{"formula": "B2 Ir3 Tm1", "sg": "P6/mmm, No. 191", "case": "(0001) surface, 3 Ir termination above TmB2", "xc": "r²SCAN", "work function Φ [eV]": 5.3}
{"formula": "Bi4Se2S", "sg": "R-3m", "case": "(0001) surface, ending in Bi over Bi", "xc": "r²SCAN+rVV10", "work function Φ [eV]": 4.4}
{"formula": "Cu2 Ge1 Si1 Sr1", "sg": "I4mm, No. 107", "case": "(101) surface, Cu termination above Ge", "xc": "r²SCAN", "work function Φ [eV]": 4.8}
{"formula": "full-Heusler Ni2ZrIn", "case": "(110) surface, Ni2ZrIn termination above Ni2ZrIn", "xc": "r²SCAN", "work function Φ [eV]": 4.0}
{"formula": "Al2 Ba1 Si2", "sg": "I4/mmm, No. 139", "case": "(101) surface, Si termination above Al", "xc": "r²SCAN", "work function Φ [eV]": 4.3}
{"formula": "ScHfN2", "sg": "R-3m", "case": "(10-11) surface, ending in N over Hf", "xc": "r²SCAN", "work function Φ [eV]": 3.9}
{"formula": "Heusler Ni2MnGe", "sg": "Fm-3m, No. 225", "case": "(100) surface, 2 Ni termination above MnGe", "xc": "r²SCAN", "work function Φ [eV]": 4.5}
{"formula": "YRh4Si2", "sg": "Pnma", "case": "(001) surface, ending in Rh over Si", "xc": "r²SCAN", "work function Φ [eV]": 4.3}
{"formula": "Cr1 Fe2 Rh1", "sg": "I4/mmm, No. 139", "case": "(112) surface, Cr1 Fe2 Rh1 termination above Cr1 Fe2 Rh1", "xc": "r²SCAN", "work function Φ [eV]": 4.7}
{"formula": "BaMg12", "sg": "I4/mmm", "case": "(100) surface, ending in half a plane of Mg over BaMg4", "xc": "r²SCAN", "work function Φ [eV]": 3.3}
{"formula": "O5 Sr1 Ti1 V1", "sg": "C2/c, No. 15", "case": "(001) surface, a half-occupied layer of O termination above a half-occupied layer of O and SrVO", "xc": "r²SCAN", "work function Φ [eV]": 3.8}
{"formula": "cubic Laves phase NaAu2", "case": "(111) surface, Na termination above 3 Au", "xc": "r²SCAN", "work function Φ [eV]": 2.5}
{"formula": "N2 Ni1 Zr4", "sg": "Cmcm, No. 63", "case": "(100) surface, N2 Ni1 Zr4 termination above N2 Ni1 Zr4", "xc": "r²SCAN", "work function Φ [eV]": 3.3}
{"formula": "Zr5AgSn3", "sg": "P63/mcm", "case": "(10-11) surface, ending in Zr over Sn", "xc": "r²SCAN", "work function Φ [eV]": 3.7}
{"formula": "CuTe2", "sg": "Pa-3", "case": "(210) surface, ending in half a plane of Te over Cu, 2 Te and Cu", "xc": "r²SCAN", "work function Φ [eV]": 4.9}
{"formula": "Pd2 Sb2 Sr1", "sg": "P4/nmm, No. 129", "case": "(101) surface, Sr termination above Sr", "xc": "r²SCAN", "work function Φ [eV]": 2.3}
{"formula": "PuNi3-type YIr3", "case": "(10-11) surface, Ir termination above Y", "xc": "r²SCAN", "work function Φ [eV]": 3.7}
{"formula": "Fe1 Nb4 P1", "sg": "P4/mcc, No. 124", "case": "(100) surface, a half-occupied layer of P termination above Nb", "xc": "r²SCAN", "work function Φ [eV]": 4.1}
{"formula": "Ba2 Ga10 Pd1", "sg": "I4/mmm, No. 139", "case": "(001) surface, Ba termination above Ga", "xc": "r²SCAN", "work function Φ [eV]": 2.1}
{"formula": "CaPtSi", "sg": "Pnma", "case": "(100) surface, ending in half a plane of Ca over half a plane of Ca and Si", "xc": "r²SCAN", "work function Φ [eV]": 2.3}
{"formula": "W3Si4", "sg": "I4/mmm", "case": "(101) surface, ending in Si over W, Si, W, Si and W", "xc": "r²SCAN", "work function Φ [eV]": 4.6}
{"formula": "N1 Ta3 Zn2", "sg": "P4_132, No. 213", "case": "(111) surface, Ta3N3 termination above 3 Ta", "xc": "r²SCAN", "work function Φ [eV]": 4.0}
{"formula": "Cr4AlB6", "sg": "Cmmm", "case": "(001) surface, ending in half a plane of Cr over AlB6", "xc": "r²SCAN", "work function Φ [eV]": 4.0}
{"formula": "Al4 Cr3", "sg": "I4/mmm, No. 139", "case": "(103) surface, Al termination above Cr", "xc": "r²SCAN", "work function Φ [eV]": 4.2}
{"formula": "Ga5 Mg2", "sg": "I4/mmm, No. 139", "case": "(100) surface, MgGa termination above MgGa", "xc": "r²SCAN", "work function Φ [eV]": 3.8}
{"formula": "CaCo2GeSi", "sg": "I4mm", "case": "(103) surface, ending in Co over Ge", "xc": "r²SCAN", "work function Φ [eV]": 3.9}
{"formula": "Al9 Ca2 Ir3", "sg": "Cmcm, No. 63", "case": "(110) surface, Al termination above CaIr2Al5", "xc": "r²SCAN", "work function Φ [eV]": 4.3}
{"formula": "Ir1 P1 Ti1", "sg": "Pnma, No. 62", "case": "(001) surface, Ir termination above P", "xc": "r²SCAN", "work function Φ [eV]": 4.3}
{"formula": "γ-Au5Zn8", "sg": "I-43m, No. 217", "case": "(100) surface, a half-occupied layer of Au2Zn4 termination above Au2Zn4", "xc": "r²SCAN", "work function Φ [eV]": 4.4}
{"formula": "La1 Pd2 Si2", "sg": "I4/mmm, No. 139", "case": "(103) surface, Pd termination above Si", "xc": "r²SCAN", "work function Φ [eV]": 3.7}
{"formula": "thiospinel CuIr2S4", "sg": "Fd-3m, No. 227", "case": "(100) surface, 2 S termination above 2 Ir", "xc": "r²SCAN", "work function Φ [eV]": 5.4}
{"formula": "In1 S2 Ta1", "sg": "P-6m2, No. 187", "case": "(10-13) surface, InS2 termination above Ta", "xc": "r²SCAN", "work function Φ [eV]": 5.0}